First-principles data

| formula | system | method | remark | result |
|---|---|---|---|---|
| O vacancy with 2 N in place of 2 O beside it near the interface of Al2O3 on Si(001) | a-Al<sub>2</sub>O<sub>3</sub>, 0.2 Å from interface 1 = upper Si(001) surface in contact with Al<sub>2</sub>O<sub>3</sub> | DFT (r2SCAN) | one site in one model; includes a wider rearrangement of the stack; not checked against measurements | ΔE of passivation with N<sub>2</sub> and O<sub>2</sub> molecular references at E<sub>F</sub> = E<sub>midgap</sub>(Si), negative = exothermic 7.51 eV |
| O-vacancy complex with 2 N in place of 2 neighboring O, near the interface between amorphous SiO<sub>2</sub> and the amorphous InGaZnO<sub>4</sub> beneath it | at a depth of 3.3 Å in amorphous InGaZnO<sub>4</sub> from interface 1 | hybrid DFT (HSE06) | one site in one model; includes a wider rearrangement of the stack; a lower structure may be missing; an unsure charge correction; not checked against measurements | ΔE<sub>pass</sub> vs. gas-phase N<sub>2</sub> and O<sub>2</sub> molecules, negative if exothermic, E<sub>F</sub> at the mid-gap of a-InGaZnO<sub>4</sub> 4.09 eV |